We ran r²SCAN on an O atom (bonded to 1 In, 1 Ga and 1 Zn; 3.63 Å from the defect) at an O vacancy holding one H (charge +1; as H on metal; the missing O was bonded to 2 Ga and 1 Zn; nearest metals Ga at 1.9 Å, Zn at 2.7 Å, Ga at 3.1 Å, Zn at 3.2 Å and Ga at 3.3 Å) in amorphous InGaZnO4 of low density (5.24 g/cm³) (remark: such values missed their lab check; a learned potential made the glass) and found that its C_Q(¹⁷O) is 6.20 MHz and its asymmetry parameter η of the electric field gradient tensor is 0.31.